Computed values

Task: estimate the r2SCAN with HSE06's shift result for amorphous Si59Sr30K6P5 oxide (remark: a learned potential made the glass).
Answer: theoretical Tauc gap 6.13 eV and refractive index at 633 nm 1.562

Q: What does r2SCAN with HSE06's shift give for 57.1HfO2·25.4SiO2·5.8Al2O3·11.6TiO2 glass (remark: a learned potential made the glass)?
A: The theoretical Tauc gap is 4.27 eV and the refractive index at 633 nm is 1.922.

Task: estimate the r2SCAN with HSE06's shift result for Ge48Si5Sb9Se38 glass (remark: a learned potential made the glass; this method failed a lab check: Tauc gap, between like materials).
Answer: theoretical Tauc gap 0.566 eV

Task: estimate the r2SCAN with HSE06's shift result for Si0.86Ca0.14O1.423N0.291 glass (remark: a learned potential made the glass).
Answer: theoretical Tauc gap 5.63 eV and refractive index at 633 nm 1.601

Task: estimate the r2SCAN with HSE06's shift result for amorphous Si33Ge17S50 (remark: a learned potential made the glass; this method failed a lab check: Tauc gap, between like materials).
Answer: theoretical Tauc gap 1.80 eV

Task: estimate the r2SCAN with HSE06's shift result for 60.3HfO2·33.9ZrO2·5.8La2O3 glass (remark: a learned potential made the glass).
Answer: theoretical Tauc gap 5.30 eV and refractive index at 633 nm 2.120

Q: What does r2SCAN with HSE06's shift give for 64.9SiO2·31.8Al2O3·3.4P2O5 glass (remark: a learned potential made the glass)?
A: The theoretical Tauc gap is 6.31 eV and the refractive index at 633 nm is 1.539.

Q: What does r2SCAN with HSE06's shift give for 90.7SiO2·9.3Li2O glass (remark: a learned potential made the glass)?
A: The theoretical Tauc gap is 7.18 eV and the refractive index at 633 nm is 1.494.

Q: What does r2SCAN with HSE06's shift give for amorphous Y52Hf27La16Ta5 oxide (remark: a learned potential made the glass)?
A: The theoretical Tauc gap is 5.31 eV and the refractive index at 633 nm is 2.036.

Q: What does r2SCAN with HSE06's shift give for Ga17As48Se35 glass (remark: a learned potential made the glass; this method failed a lab check: Tauc gap, between like materials)?
A: The theoretical Tauc gap is 1.18 eV.

Task: estimate the r2SCAN with HSE06's shift result for 33.3Nb2O5·66.7SiO2 glass (remark: a learned potential made the glass).
Answer: theoretical Tauc gap 4.53 eV and refractive index at 633 nm 1.764

Task: estimate the r2SCAN with HSE06's shift result for amorphous La81Al19 oxide (remark: a learned potential made the glass).
Answer: theoretical Tauc gap 5.11 eV and refractive index at 633 nm 2.019